Calculated properties

1. rutile SnO2 (space group P42/mnm), Ga on Sn's site next to Nb on Sn's site, charge 0, atom: O with 1 Nb at 1.92 Å, 1 Sn at 2.09 Å and 1 Ga at 2.17 Å, 1.9 Å from the defect: r²SCAN ΔSCF (remark: such values missed their lab check) O 1s BE shift vs. pristine crystal -0.05 eV, initial-state term of ΔE_B(O 1s) (defective minus perfect crystal) 0.25 eV, final-state contribution to the O 1s core-level shift relative to the perfect crystal -0.30 eV
2. oxygen vacancy (V_O) close to the interface between amorphous HfO2 and amorphous In3GaZn2O8, 2.0 Å into the amorphous In3GaZn2O8 from interface 2, total charge 0, reaction: the O vacancy + H2 → 2 H on its cations: HSE06 (remark: one path at one site in one model; not checked against measurements) energy change from the isolated neutral site and gaseous H2 to the final state 0.68 eV
3. RuOF4 adsorbed on Ru(0001): RPBE//rev-vdW-DF2 (remark: the same calculation in rev-vdW-DF2 missed its lab check) ΔE_ads (negative for stable adsorption) -2.98 eV, formation energy relative to Ru(s), HF(g), H2O(g) and H2(g) 1.61 eV
4. a free-standing (011) film of 6 cation layers cut from polar orthorhombic (Pca21) Hf0.5Zr0.5O2, polar axis c, Hf and Zr in alternate planes, bare: r²SCAN on r²SCAN+rVV10 geometries (remark: not checked against measurements) E(parent bulk) − E(monoclinic P21/c bulk) 54.6 meV per cation
5. cubic SrTiO3 (space group Pm-3m), interstitial Ni: r2SCAN nickel Bader net charge at a total defect charge of +4 1.20 e, nickel Bader net charge at a total defect charge of +3 1.16 e, nickel Bader net charge at a total defect charge of +2 0.94 e
6. amorphous In-Ga-Zn-O (In:Ga:Zn = 2:1:2), O atom (bonded to 2 In and 2 Zn; 2.48 Å from the defect) at an O vacancy (charge +2; the missing O was bonded to 3 In; nearest metals In at 2.5 Å, In at 2.5 Å, In at 2.5 Å, In at 3.3 Å and Zn at 3.4 Å): r2SCAN (remark: not checked against measurements; a learned potential made the glass; includes a lasting rearrangement of the glass; without the cell's charged background, about 0.2 eV higher per unit of positive charge; with the core hole its sign may differ) initial-state chemical shift of the O 1s binding energy from its mean in the defect-free film 0.05 eV, initial-state contribution to the O 1s binding energy shift, referenced to the same atom with no defect present -0.07 eV
7. gas-phase dissociative ionization e⁻ + GaMe2(OEt) → GaMe2 + OEt⁺ (rearranged) + 2 e⁻: B2GP-PLYP-D3(BJ)//ωB97X-D3(BJ) (remark: not checked against measurements) thermodynamic threshold energy at 0 K 10.41 eV
8. gaseous CF2Cl, name: chlorodifluoromethyl radical: ωB97M-V//ωB97X-D3(BJ) weight of C-centered 2p orbitals in the vertical-ionization hole orbital 40 %, weight of F-centered 2p orbitals in the vertical-ionization hole orbital 20 %, weight of Cl-centered 3p orbitals in the vertical-ionization hole orbital 20 %, weight of C-centered 2s orbitals in the vertical-ionization hole orbital 14 %, residual weight of the vertically ionized orbital after projecting out the occupied free-atom shells 6 %, r_rms of the orbital vacated on vertical ionisation 1.4 angstrom
9. amorphous InGaZnO4 of low density (4.75 g/cm³), Ga atom (bonded to 4 O; 3.21 Å from the defect) at interstitial H (charge +1; as a hydroxyl; nearest metals In at 2.5 Å, In at 2.6 Å, In at 2.7 Å, Zn at 2.9 Å and Ga at 3.2 Å): r2SCAN (remark: such values missed their lab check; a learned potential made the glass) ⁷¹Ga quadrupolar coupling constant C_Q -12.5 MHz, EFG asymmetry parameter η 0.61
10. silanol-terminated alpha-cristobalite SiO2 (101) surface, 4.9 OH nm⁻², all single silanols, etch step (*NH)(*O)2SiF + HF(g) + HF(g) → (*O)2SiF2···*NH2 + HF(g) (HF adding across the Si-N back bond, with a second HF as the proton's relay; NH in place of one of the site's O neighbours), 1.63 nm² supercell: HSE06-D3(BJ)//r²SCAN+rVV10 (remark: r2SCAN+rVV10 missed its lab check on barriers; a better way to the gas may need less) maximum energy climb along the path through desorption, from any state to a later one 0.76 eV
11. F in place of one Ti atom 4.5 Å below the Si-terminated C49-TiSi2(021) surface, axes a < c < b, F relaxes off the site: BEEF-vdW on rescaled rev-vdW-DF2 geometries (remark: the same calculation in rev-vdW-DF2 missed its lab check on pure metals; the real surface would probably be partly covered by its own adatoms) substitution energy of F for Ti (F referenced to gas-phase HF minus ½ H2, Ti to solid Ti) 4.28 eV
12. bare alpha-Al2O3 (0001), intact adsorbed AlCl3, coverage 0.73 × 10¹⁴ cm⁻²: r²SCAN on r²SCAN+rVV10 geometries adsorbate-induced vacuum level shift relative to the adsorbate-free surface 0.38 eV